DFT results

amorphous InGaZnO4 with a low mass density of 5.24 g cm⁻³, Zn atom (bonded to 3 O; 2.37 Å from the defect) at an O vacancy (charge 0; the missing O was bonded to 1 Ga and 2 Zn; nearest metals Ga at 1.4 Å, Zn at 1.6 Å, Zn at 2.4 Å, Zn at 3.2 Å and In at 3.5 Å) by LAK on r2SCAN geometries (remark: such values missed their lab check; a learned potential made the glass) => ⁶⁷Zn NQCC (C_Q) 48.4 MHz
amorphous oxide with a metal composition of In:Ga:Zn = 1:1:4, Zn atom (bonded to 4 O at 1.87 to 2.13 Å) (the lower in coupling of 2 such), quenched structure 2, no defects by LAK on r2SCAN geometries (remark: such values missed their lab check; a learned potential made the glass) => ⁶⁷Zn NQCC (C_Q) -31.1 MHz
amorphous oxide with a metal composition of In:Ga:Zn = 1:1:2, Zn atom (bonded to 4 O; 3.12 Å from the defect) at an O vacancy holding one H (charge -1; as H on metal; the missing O was bonded to 1 In, 1 Ga and 2 Zn; nearest metals In at 1.7 Å, In at 2.1 Å, Zn at 2.2 Å, Ga at 2.7 Å and Zn at 3.2 Å) by r²SCAN (remark: such values missed their lab check; a learned potential made the glass; metals trap two of the electrons, and in HSE06 such forms are almost never as stable as charge +1; includes a lasting rearrangement of the glass) => ⁶⁷Zn NQCC (C_Q) -15.9 MHz, η_Q 0.81
amorphous In-Zn oxide (In:Zn = 1:3), Zn atom (bonded to 3 O at 1.89 to 1.94 Å), defect-free, quenched sample 2 by r2SCAN with semicore states (remark: such values missed their lab check; a learned potential made the glass) => ⁶⁷Zn NQCC (C_Q) 47.1 MHz
amorphous oxide with a metal composition of In:Ga:Zn = 1:2:1, Zn atom (bonded to 4 O; 3.78 Å from the defect) at an O vacancy (charge 0; the missing O was bonded to 1 In, 2 Ga and 1 Zn; nearest metals Ga at 1.6 Å, In at 1.7 Å, Ga at 2.1 Å, Zn at 2.5 Å and Zn at 3.6 Å) by LAK on r2SCAN geometries (remark: such values missed their lab check; a learned potential made the glass) => ⁶⁷Zn NQCC (C_Q) -22.9 MHz